Calculated properties

[r2SCAN] Zn3WN4 [Pmn21]: density = 7.43 g/cm³, energy above competing phases = -188 meV/atom, cohesive energy = 4.36 eV/atom
[r2SCAN] GaSnAsO₆ [P312]: density = 6.51 g/cm³, energy above competing phases = 40 meV/atom, cohesive energy = 4.57 eV/atom
[r2SCAN+rVV10] LiMgGa₂AlTe₄ [P2₁/c]: density = 4.37 g/cm³, energy above competing phases = 74 meV/atom, cohesive energy = 3.20 eV/atom, states at Fermi level = 0.14 per eV per atom
[r2SCAN] Ir₃ZnGa₄ [P4̄n2]: density = 12.71 g/cm³, energy above competing phases = 71 meV/atom, cohesive energy = 4.69 eV/atom, states at Fermi level = 0.35 per eV per atom
[r2SCAN+rVV10] CaSnN₂ [R3̄m]: density = 5.98 g/cm³, energy above competing phases = -129 meV/atom, cohesive energy = 4.52 eV/atom
[r2SCAN+rVV10] magnesium hydride [P3̄m1]: density = 1.27 g/cm³, energy above competing phases = 77 meV/atom, cohesive energy = 2.36 eV/atom; vs lab value: MgH2 (P42/mnm): cohesive energy = 658.3 kJ/mol (298.15 K, atomisation enthalpy at 298 K); MgH2 (tetragonal, P42/mnm): density = 1.45 g/cm³ (298 K)
[r2SCAN] Hf₂O [P4₂/mnm]: density = 13.38 g/cm³, energy above competing phases = 138 meV/atom, cohesive energy = 6.98 eV/atom, states at Fermi level = 0.37 per eV per atom
[r2SCAN] V₃PtN [Pm3̄m]: density = 9.82 g/cm³, energy above competing phases = -2 meV/atom, cohesive energy = 5.83 eV/atom, states at Fermi level = 0.37 per eV per atom
[r2SCAN+rVV10] In4S5 [I4/m]: density = 5.19 g/cm³, energy above competing phases = 75 meV/atom, cohesive energy = 3.55 eV/atom, states at Fermi level = 0.19 per eV per atom
[r2SCAN] ReIrSi₂ [P2₁]: density = 13.17 g/cm³, energy above competing phases = 105 meV/atom, cohesive energy = 6.43 eV/atom, states at Fermi level = 0.09 per eV per atom
[r2SCAN] Cu₂BN [P3̄m1]: density = 5.89 g/cm³, energy above competing phases = 63 meV/atom, cohesive energy = 5.32 eV/atom, states at Fermi level = 0.15 per eV per atom
[r2SCAN] Ta₃Nb₃O₁₀F₈ [Cm]: density = 5.07 g/cm³, energy above competing phases = 21 meV/atom, cohesive energy = 6.47 eV/atom, states at Fermi level = 0.29 per eV per atom
[r2SCAN+rVV10] CdBi₂ [Pnnm]: density = 9.63 g/cm³, energy above competing phases = 77 meV/atom, cohesive energy = 2.06 eV/atom, states at Fermi level = 0.47 per eV per atom
[r2SCAN] ScBeSi [I4₁md]: density = 3.00 g/cm³, energy above competing phases = 20 meV/atom, cohesive energy = 4.77 eV/atom, states at Fermi level = 0.40 per eV per atom
[r2SCAN] ZnO [F-43m]: density = 5.70 g/cm³, energy above competing phases = 9 meV/atom, cohesive energy = 3.76 eV/atom; vs lab value: ZnO (P63mc): cohesive energy = 3.78 eV per atom (printed per chemical bond, four bonds per atom pair); ZnO (hexagonal, P63mc): density = 5606 kg/m³ (293 K)
[r2SCAN] Al₂HfTi₂O₉ [R3̄c]: density = 5.56 g/cm³, energy above competing phases = 68 meV/atom, cohesive energy = 6.82 eV/atom
[r2SCAN] bismuth oxytelluride [Amm2]: density = 8.61 g/cm³, energy above competing phases = 56 meV/atom, cohesive energy = 3.40 eV/atom
[r2SCAN] Be₂GeS₄ [Pmn2₁]: density = 2.92 g/cm³, energy above competing phases = 45 meV/atom, cohesive energy = 4.15 eV/atom
[r2SCAN] ReMnB2 [Pmc21]: density = 11.64 g/cm³, cohesive energy = 6.11 eV/atom, states at Fermi level = 0.34 per eV per atom
[PBEsol] TaMoN [P4/nmm]: density = 13.27 g/cm³, energy above competing phases = 1 meV/atom, states at Fermi level = 0.24 per eV per atom
[r2SCAN] BC2P [I-42d]: density = 3.39 g/cm³, energy above competing phases = 131 meV/atom, cohesive energy = 6.31 eV/atom
[r2SCAN] ErHgSn [P6₃/mmc]: density = 10.64 g/cm³, energy above competing phases = 15 meV/atom, states at Fermi level = 0.12 per eV per atom
[r2SCAN] LaY₃Rh₃PtSbTe₃ [Amm2]: density = 8.18 g/cm³, energy above competing phases = 42 meV/atom, cohesive energy = 5.23 eV/atom
[r2SCAN] LiIr3O8 [Cmmm]: density = 9.45 g/cm³, energy above competing phases = -24 meV/atom, cohesive energy = 4.84 eV/atom, states at Fermi level = 0.37 per eV per atom